Calculated properties

Formula; Space group; Method; Computed energy band gap [eV]
Y11AgTa4O28; P2; r2SCANh; 1.43
Ba7Ta6O21; P63mc; DFT-r2SCAN; 0.00
La3Bi5O12; I-43m; DFT-HSE06; 3.91
MgHf(BO3)2; R-3; GW (G0W0 from r2SCAN); 8.05
Ba2(SO4)2·H2O; P31; DFT-HSE06; 7.40
Sr4Ti4Ge5O22; P21/c; DFT-HSE06; 3.90
Zn3BeS4; I-42m; HSEsol; 3.95
Sc2TeS2; R-3m; DFT-HSE06; 1.83
PtOsP8F24; R3m; HSE06+D3; 2.12
LiMgB15C3N12; P-3; DFT-HSE06; 1.69
Bi2ZnCl4; R-3c; DFT-HSE06; 1.98
Ca23PdSn4O32; P2/m; r2SCANh; 1.47